1. BaAl4 (space group I4/mmm), (112) surface: r2SCAN+rVV10 E$_{surf}$ 0.91 J m-2
2. cubic Laves phase Ir$_2$La, (111)-oriented surface, alternative termination: DFT (r2SCAN) E$_{surf}$ 1.78 J m-2
3. BaBi$_2$Mg$_2$ (space group P$\bar{3}$m1): hybrid DFT (HSE06) calculated direct gap E$_g$^dir 1.07 eV, theoretical density 5.87 g/cc, energy relative to competing phases -99 meV/atom [observed: density = 5.95 g/cm³ (Al2CaSi2 type, X-ray density)]
4. BrSeW (space group P$\bar{1}$): r2SCAN+rVV10 theoretical density 8.40 g/cc, energy relative to competing phases 96 meV/atom, atomisation energy per atom 4.68 eV/atom
5. Ba2SmSbO6 (space group Fm-3m): hybrid DFT (HSE06) (remark: 4f levels left out) calculated VBM–CBM gap 5.93 eV
6. Ba$_3$CIr (space group Cmcm): r2SCAN+rVV10 maximum local moment m$_{max}$ 0.09 μB, J$_s$ 0.06 T, absolute value of the spin polarization at E$_F$ 2 %, energy change from FM to the most stable non-FM ordering 145 meV per magnetic atom
7. Er3Cu4Sn4 (space group Immm), (011) surface: DFT (r2SCAN) ΔE$_{ads}$ of undissociated H$_2$ at the r²SCAN level -0.27 eV
8. MoS$_2$:Ti (20% WS$_2$, [Ti] = 10^17.5 cm⁻³, growth temperature 1025 °C, anion share 0.7): r2SCAN (remark: in holes, at the solubility limit) log10 of the doping limit in cm⁻³ 18.10
9. wolframite-type MgMoO4 (space group P2/c): r2SCAN+rVV10 theoretical density 4.73 g/cc, energy relative to competing phases -76 meV/atom, atomisation energy per atom 5.73 eV/atom
10. ZnO, doped with 10^18.3 cm⁻³ Li, grown at 1000 °C with anion share 0.9 and 10^−0.5 bar of hydrogen, annealed at 800 °C: r2SCAN (remark: hydrogen from H2 or its compound with the anion, whichever gives it the lower chemical potential) E$_F$(300 K) 0.164 eV, log10 dopant solubility [cm^-3] 20.82, solute supersaturation Δμ -1.07 eV
11. As$_2$O$_{29}$Th$_{16}$ (space group I$\bar{4}$2m), temperature: 300: PET-MAD, anharmonic (SCPH), at 300 K, on a structure that the potential relaxed and DFT didn't volume at 300 K from SCPH with a machine-learned potential 16.27 Å^3/atom
12. F$_6$Li$_2$Sn (space group P$\bar{3}$1m): r2SCAN+rVV10 hole effective mass in the heaviest direction 16.98 mₑ, energy separation between the highest and second-highest valence bands at the VBM k-point 0.20 eV, minimum interband spacing to the next-higher band over near-edge electron states 5.00 eV, minimum VB1–VB2 splitting over states near the VBM 0.00 eV
13. excess hole in strained rutile-structured SnO$_2$ (ε = +1.3%, −2.2%): HSE with exact exchange tuned to Koopmans' condition for each design self-trapping energy E$_{ST}$ 0.277 eV, hopping barrier height 0.366 eV, optical ionisation energy 1.71 eV, residual energy E$_{res}$ once the hole has left 0.000 eV
14. AsInO$_3$ (space group R$\bar{3}$): vdW-DF3-opt2 theoretical density 5.18 g/cc, energy relative to competing phases 275 meV/atom
15. B$_4$Ba$_2$Rh$_5$ (space group Fmmm), (010)-oriented surface: RPBE E$_{ads}$ of CO (RPBE) -2.23 eV
16. LiO$_9$P$_3$Pb (space group P$\bar{1}$): hybrid DFT (HSE06) magnetic moment 0.00 Bohr magnetons per atom